Calculated properties

[SevenNet-0 (machine-learned potential)] Sr2HfRuO6 [P4/mmm]: VRH shear modulus G = 70.56 GPa, VRH Young's modulus = 184.1 GPa, C11 = 255.8 GPa, C12 = 130.1 GPa, C13 = 97.17 GPa, C33 = 256.1 GPa
[MACE-MPA-0 (machine-learned potential)] GaAl2LaO6 [R3]: VRH shear modulus G = 79.95 GPa, VRH Young's modulus = 209.0 GPa, C11 = 326.1 GPa, C12 = 141.6 GPa, C13 = 95.95 GPa, C33 = 312.9 GPa
[PET-MAD-S 1.6 (machine-learned potential)] MoSi2-type Ti2Zn [I4/mmm] (remark: doubtful: it relaxed to a cell whose proportions differ from the given one's by over 8%): VRH shear modulus G = 48.46 GPa, VRH Young's modulus = 126.4 GPa, C11 = 151.0 GPa, C12 = 77.65 GPa, C13 = 98.41 GPa, C33 = 120.2 GPa
[PBE] Pb2ZrSnO6 [P4/mmm]: VRH shear modulus G = 77.96 GPa, VRH Young's modulus = 199.9 GPa, C11 = 256.5 GPa, C12 = 116.2 GPa, C13 = 90.01 GPa